Computed values

ScTl$_3$ (P6$_3$/mmc, #194) (ISPIN = 1) was studied in DFT (r2SCAN), where its atomic volume equals 25.2 Å³/atom.